Calculated properties

formula	space group	method	result	lab value
KAgSe	P6_3/mmc	r²SCAN	ρ_calc 4.58 g/cm³; cohesive energy of the solid 2.90 eV per atom	KAgSe (PbFCl type, P4/nmm): density 4.84 g/cm³ (X-ray density, X-ray diffraction)
NaBI4	Cmcm	r²SCAN+rVV10	ρ_calc 4.15 g/cm³; cohesive energy of the solid 2.67 eV per atom	-
LiBaCl3	Pm-3m	r²SCAN+rVV10	ρ_calc 3.70 g/cm³; ΔE vs. competing phases 45 meV per atom; cohesive energy of the solid 4.18 eV per atom	-
NaWO2N	Pmc21	r²SCAN+rVV10	ρ_calc 7.24 g/cm³; cohesive energy of the solid 5.76 eV per atom	-
K	P63/mmc	r²SCAN+rVV10	ρ_calc 0.87 g/cm³; cohesive energy of the solid 0.92 eV per atom; DOS at EF 0.749 per eV per atom	K (Im-3m): density 860 kg/m³, or 0.86 g/cm³ (at STP), cohesive energy 89 kJ/mol (atomisation enthalpy)
B2 YbTl	-	r²SCAN	ρ_calc 11.43 g/cm³; ΔE vs. competing phases -117 meV per atom; cohesive energy of the solid 2.59 eV per atom; DOS at EF 0.71 per eV per atom	-
CdAl2Te4	I-42m	r²SCAN+rVV10	ρ_calc 5.02 g/cm³; ΔE vs. competing phases 16 meV per atom; cohesive energy of the solid 3.23 eV per atom	CdAl2Te4 (tetragonal): density 5.1 g/cm³ (experimental density)
Sr2HgMoO6	C2/m	r²SCAN	ρ_calc 6.70 g/cm³; ΔE vs. competing phases 135 meV per atom; cohesive energy of the solid 4.94 eV per atom	-